Q: What does HSE06 give for Pb4SSe2Te (R3m) (+3% biaxial strain in the (11-20) plane)?
A: The lowest zone-centre optic mode frequency (negative when imaginary) is 28.01 cm^-1.

Task: estimate the PET-OMat-S (machine-learned potential) result for chalcopyrite CuBSe$_{2}$ (-3% biaxial strain in the (100) plane).
Answer: lowest zone-centre optic mode frequency (negative when imaginary) 55.35 cm^-1

Q: What does PBEsol give for GaAl3As2Sb2 (P3m1)?
A: The lowest zone-centre optic mode frequency (negative when imaginary) is 41.22 cm^-1.

Task: estimate the PBEsol result for Co1 Ge2 (Fm$\bar{3}$m) (on the lattice of CoSi2).
Answer: lowest zone-centre optic mode frequency (negative when imaginary) 254.8 cm^-1

Q: What does PBEsol give for C1 N2 Nb1 Ta2 (Pm) (+3% shear strain between [100] and [010])?
A: The lowest zone-centre optic mode frequency (negative when imaginary) is 129.8 cm^-1.

Task: estimate the PET-OMAD-S (machine-learned potential) result for Co1 Mn1 (Pmma).
Answer: lowest zone-centre optic mode frequency (negative when imaginary) 166.7 cm^-1

Task: estimate the MACE-MPA-0 (machine-learned potential) result for In3GaP3Bi (Cm).
Answer: lowest zone-centre optic mode frequency (negative when imaginary) 36.44 cm^-1

Task: estimate the r2SCAN result for zircon-type ScVO$_{4}$.
Answer: lowest zone-centre optic mode frequency (negative when imaginary) 103.4 cm^-1, orientation-averaged phonon thermal conductivity at 300 K 4.330 W/m-K, in-plane (⊥ c) lattice thermal conductivity at 300 K 4.439 W/m-K, phonon thermal conductivity along the c-axis at 300 K 4.114 W/m-K and directionally averaged lattice thermal conductivity at 300 K without isotope scattering 4.334 W/m-K

Q: What does HSE06 give for LiYPdSi (F-43m)?
A: The lowest zone-centre optic mode frequency (negative when imaginary) is 155.2 cm^-1.

Q: What does PET-OMat-S (machine-learned potential) give for Cd1 Se2 Sn1 (P4/mmm) (on the lattice of CdHgSe2)?
A: The lowest zone-centre optic mode frequency (negative when imaginary) is 42.42 cm^-1.

Task: estimate the PBEsol result for Li3UO4 (I4/mmm) (+3% uniaxial strain along [100]).
Answer: lowest zone-centre optic mode frequency (negative when imaginary) 124.1 cm^-1

Q: What does r2SCAN give for K2 Mg1 S4 Si1 (I$\bar{4}$2m)?
A: The lowest zone-centre optic mode frequency (negative when imaginary) is 85.65 cm^-1.

Q: What does rVV10 give for As1 Bi3 S2 Se4 (Cm)?
A: The lowest zone-centre optic mode frequency (negative when imaginary) is 21.48 cm^-1.

Task: estimate the r2SCAN result for Br6 Cd1 In1 V1 (P312) (on the lattice of InMnVBr6).
Answer: lowest zone-centre optic mode frequency (negative when imaginary) 25.51 cm^-1

Task: estimate the SevenNet-0 (machine-learned potential) result for Zr2NiGe (P21/m) (remark: doubtful: it relaxed to a cell whose proportions differ from the given one's by over 8%).
Answer: lowest zone-centre optic mode frequency (negative when imaginary) 72.12 cm^-1

Task: estimate the PET-OMat-S (machine-learned potential) result for Al1 Pd3 Zn2 (Cmmm).
Answer: lowest zone-centre optic mode frequency (negative when imaginary) 16.57 cm^-1

Q: What does PBEsol give for In2 Nb1 Ti3 (P4/mmm) (at 10 GPa)?
A: The lowest zone-centre optic mode frequency (negative when imaginary) is 102.8 cm^-1.

Task: estimate the rev-vdW-DF2 result for Hg1 I4 Pb2 (C2/m).
Answer: lowest zone-centre optic mode frequency (negative when imaginary) 16.12 cm^-1

Q: What does r2SCAN give for orthorhombic BaSi$_{2}$ (-1.6% biaxial strain in the (010) plane)?
A: The lowest zone-centre optic mode frequency (negative when imaginary) is 53.88 cm^-1.

Q: What does LDA give for SnGeO4 (Cmmm)?
A: The lowest zone-centre optic mode frequency (negative when imaginary) is 120.2 cm^-1.

Task: estimate the HSE06 result for Rh1 V1 (P2/m) (+2% biaxial strain in the (001) plane, other dimensions held).
Answer: lowest zone-centre optic mode frequency (negative when imaginary) 108.6 cm^-1

Q: What does r2SCAN give for HfAuCu4 (F-43m) (+1% biaxial strain in the (001) plane)?
A: The lowest zone-centre optic mode frequency (negative when imaginary) is 96.91 cm^-1.

Task: estimate the PBEsol result for Sr2LuSbO6 (C2/m).
Answer: lowest zone-centre optic mode frequency (negative when imaginary) 71.42 cm^-1, ε$_{∞}$ (isotropic average) 4.144 and long-wavelength index of refraction (isotropic average) 2.036

Task: estimate the PBEsol result for T-YNbO$_{4}$ (+2.4% biaxial strain in the (001) plane, other dimensions held).
Answer: lowest zone-centre optic mode frequency (negative when imaginary) 111.5 cm^-1, ε$_{∞}$ (isotropic average) 4.765, long-wavelength index of refraction (isotropic average) 2.183 and optical anisotropy Δn (n$_{e}$ − n$_{o}$) -0.081

Task: estimate the PBEsol result for Al4 As1 N2 Sb1 (Pmm2).
Answer: lowest zone-centre optic mode frequency (negative when imaginary) 58.57 cm^-1

Q: What does optB88-vdW give for Al3 Ni1 Ru2 (P$\bar{3}$m1)?
A: The lowest zone-centre optic mode frequency (negative when imaginary) is 179.8 cm^-1.

Task: estimate the r2SCAN result for Cu3 Pt1 (R$\bar{3}$m).
Answer: lowest zone-centre optic mode frequency (negative when imaginary) -41.83 cm^-1

Q: What does PBEsol give for BaCu3B2 (P6/mmm)?
A: The lowest zone-centre optic mode frequency (negative when imaginary) is 111.0 cm^-1.

Q: What does HISS give for Se1 Sn1 Zn1 (P3m1) (on the lattice of HgSnSe)?
A: The lowest zone-centre optic mode frequency (negative when imaginary) is 44.96 cm^-1.

Task: estimate the PET-MAD-S 1.6 (machine-learned potential) result for Se1 Zr2 (P6$_{3}$/mmc).
Answer: lowest zone-centre optic mode frequency (negative when imaginary) 66.26 cm^-1

Task: estimate the HSE06 result for Cd1 F6 Rb1 Y1 (P312).
Answer: lowest zone-centre optic mode frequency (negative when imaginary) 69.04 cm^-1

Q: What does Stillinger-Weber (force field) give for Hg5S4Se (R3m)?
A: The lowest zone-centre optic mode frequency (negative when imaginary) is 29.59 cm^-1.